1. AlAs (F-43m) with Te on 6.25% of the As sites (1.4×10²¹ cm⁻³), periodic array of neutral dopants, at the undoped r2SCAN lattice, no spin-orbit coupling: LAK on r2SCAN geometries (remark: not checked against measurements) Fermi level above the conduction band edge (undoped host with as many electrons in jellium) 0.446 eV